| Compound | Symmetry | Case | Functional | Remark | Result |
|---|---|---|---|---|---|
| wurtzite GaN | P63mc | F on N's site next to P on N's site, charge +1, spin 1/2, about C1 symmetry, nucleus: Ga with 4 N at 1.93 to 1.95 Å, 5.17 Å from the atom with the most spin | DFT-HSE06 | this charge is never the stable one; the sign means little, as η is near 1 | ⁶⁹Ga quadrupolar coupling constant C$_Q$ -5.57 MHz; η$_{EFG}$ 0.90 |
| beta-Ga$_2$O$_3$ | #12 | Ge$_{\mathrm{Ga}}$-C$_{\mathrm{O}}$ pair, charge 0, spin 1/2, on the Ga site with 4 O at a mean 1.84 Å and the O site with 3 Ga at a mean 1.87 Å, about C1 symmetry, nucleus: Ga with 1 C at 1.93 Å and 5 O at 1.97 to 2.20 Å, 1.93 Å from the atom with the most spin | r2SCAN on HSE06 geometries | - | ⁶⁹Ga quadrupolar coupling constant C$_Q$ -51.9 MHz; atomic spin population (Voronoi partitioning) -0.001 electrons |